Computed values

Ta2W4PS9Se2 (P1, triclinic), short dopant–dopant distance
functional: OFR2
near-Fermi-level density of states (DOS, window half-width ≈ 0.4 eV): 0.304 states/eV per atom

HfNb2N (P4/nmm, tetragonal), (1 0 0)-oriented surface, slab thickness = 4.9 Å
functional: DFT-PBEsol
surface energy γ: 2.5 J/m²

Al6As5Sb (Pmm2, orthorhombic)
functional: DFT (LDA)
computed widest DOS gap near the Fermi level E_F: 0.759 eV
computed HOMO-LUMO gap: 0.759 eV

Ti3AlO (Cmcm, orthorhombic), (1 1 0)-oriented surface, slab thickness = 8.7 Å
functional: HSEsol
computed band gap: 0.0 eV

RbAgO2 (C2/c, monoclinic), (1 0 0)-oriented surface, slab thickness = 9.8 Å
functional: r2SCAN+D3(BJ)
VBM depth below vacuum: 5.4 eV

Sn2TeSe6, neutral Sn(Se) (next to 1 Sn and 2 Te) in a sheet, supercell of 27 atoms
functional: DFT (LDA)
remark: doubtful
VBM depth below vacuum: 5.6 eV

Pb2Ge8SeS3Te6 (Cm, monoclinic)
functional: DFT (r2SCAN)
average bond length from S to its 3 closest atoms: 2.609 Å
average bond length from Se to its 3 closest atoms: 2.636 Å

MgO (Fm-3m), Ni substituting for Mg, 1 in 27
functional: PBEsol+DMFT
largest long-lived d-shell local moment in the paramagnetic state: 1.884 μB
largest instantaneous d-shell magnetic moment: 1.913 μB